Computed values

NpInFeO6 (P42nm)
functional: HSE06
theoretical Eg^dir: 2.88 eV

CuIrCa (Imma)
functional: r2SCAN
unscreened Drude plasma frequency ħω_p: 4.18 eV
minimum principal-axis bare plasma energy ħω_p,min: 3.01 eV
LSPR quality factor −ε′/ε″ (λ = 633 nm): 0.19
opaque-surface solar absorptance α_sol: 40 %
luminous transmittance T_lum for a 10 nm thin film: 25 %
interband ε2 averaged over 800–2500 nm: 32

MnCa3P3 (Imm2)
functional: r2SCAN
theoretical band gap: 0.00 eV

ZrNi2Al3 (P6/mmm)
functional: r2SCAN
Re(ε) at 633 nm: 1.7
absorptive part ε2 of the complex permittivity for 633 nm light: 20

Pt3CoSc4 (I4/mmm)
functional: r2SCAN
ρλ product along the least favorable axis: 13.0 ×10⁻¹⁶ Ω m²
spin polarization of the current: 27 %

Zn2AuPt (I4/mmm)
functional: r2SCAN
ρλ product along the least favorable axis: 11.5 ×10⁻¹⁶ Ω m²

CaB3F12 (P63/m)
functional: r2SCAN
dNN(B–F): 1.38 Å
dNN(Ca–F): 2.38 Å

GaCsH3 (P-1)
functional: r2SCAN
electron occupation of the 5p subshell per cesium atom: 5.9
centroid of the occupied Cs 5p PDOS (E_VBM = 0): -8.13 eV
electron occupation of the 4s subshell per gallium atom: 1.0
centroid of the occupied Ga 4s PDOS (E_VBM = 0): -6.12 eV
electron occupation of the 4p subshell per gallium atom: 2.3
centroid of the occupied Ga 4p PDOS (E_VBM = 0): -1.57 eV

C4H13NO6P2Zn (P-1)
functional: r2SCAN + SOC
spin-orbit-induced spin splitting in the valence band: 0.00 meV
α (VB spin splitting): 0.00 eV Å
conduction-band spin splitting: 0.00 meV
spin-splitting coefficient α for conduction electrons: 0.00 eV Å

Bi2IrMg6 (P-62m)
functional: r2SCAN
interband part of Im ε(ω) at a photon energy of 3 eV: 12
interband part of Im ε(ω) at a photon energy of 5 eV: 6.5

Sr2BaAs (R3m)
functional: r2SCAN+rVV10
dNN(Sr–As): 3.07 Å
dNN(Ba–Sr): 4.51 Å

GaPdRhMn (I-4m2)
functional: r2SCAN
C11: 256 GPa
C12: 117 GPa
C13: 157 GPa
C33: 227 GPa
C44: 101 GPa
C66: 85.3 GPa

In5Au3Ca2 (Cmc21)
functional: r2SCAN
heat of formation: -0.58 eV atom⁻¹

Al5Zn12Ca2 (R-3m)
functional: r2SCAN
K0: 78 GPa

SnMgSiO5 (C2/c)
functional: HSE06
theoretical Eg^dir: 4.84 eV
theoretical Eg (with SOC): 4.84 eV
theoretical minimum vertical band gap in the presence of SOC: 4.84 eV

C22H18CuN10O14S4 (P-1)
functional: r2SCAN+rVV10
electron occupation of the 2p subshell per nitrogen atom: 2.4
centroid of the occupied N 2p PDOS (E_VBM = 0): -6.40 eV
electron occupation of the 1s subshell per hydrogen atom: 0.6
centroid of the occupied H 1s PDOS (E_VBM = 0): -5.21 eV
electron occupation of the 3p subshell per sulfur atom: 3.8
centroid of the occupied S 3p PDOS (E_VBM = 0): -3.26 eV

Ni5O12As2 (C2)
functional: HSE06
theoretical band gap: 1.23 eV

PbSr2BaCl8 (Pmmm)
functional: r2SCAN shifted to the HSE06 gap + SOC
long-wavelength limit of the optical refractive index n∞: 1.82
electronic contribution to the dielectric constant: 3.31
optical constant n at 589 nm: 1.86
birefringence in the long-wavelength limit: 0.008
Δn(589 nm): 0.009
Abbe's number: 28

AlCuPd2 (P4/mmm)
functional: r2SCAN
electric field gradient Vzz at Pd: -7.81 ×10²¹ V/m²
η of the EFG at Pd: 0.41
abs(CQ) for Pd: 125 MHz
highest NQR transition frequency for Pd: 36.3 MHz
electric field gradient Vzz at Cu: -3.19 ×10²¹ V/m²
η of the EFG at Cu: 0.00

Li3PaSn2Te6 (C2/m)
functional: r2SCAN+rVV10
heat of formation: -0.81 eV atom⁻¹

MnZnKBr5 (C2/c)
functional: r2SCAN+U+rVV10
electron occupation of the 4p subshell per bromine atom: 5.6
centroid of the occupied Br 4p PDOS (E_VBM = 0): -1.72 eV

AlAu5Ag (P4/mmm)
functional: r2SCAN
electron occupation of the 4d subshell per silver atom: 9.9
barycentre of the filled part of the Ag 4d band referenced to the Fermi energy: -4.47 eV
electron occupation of the 5d subshell per gold atom: 9.7
barycentre of the filled part of the Au 5d band referenced to the Fermi energy: -4.64 eV
electron occupation of the 3p subshell per aluminum atom: 2.5
barycentre of the filled part of the Al 3p band referenced to the Fermi energy: -4.32 eV

MoVC (P3m1)
functional: r2SCAN
unscreened Drude plasma frequency ħω_p: 5.24 eV
minimum principal-axis bare plasma energy ħω_p,min: 4.96 eV
energy of the lowest plasmon mode: 11.08 eV
opaque-surface solar absorptance α_sol: 41 %
luminous transmittance T_lum for a 10 nm thin film: 18 %
width of the photon-energy range with hyperbolic dispersion: 0.00 eV

Ni2Y3La (C2/m)
functional: r2SCAN
V/N: 26.2 Å³ per atom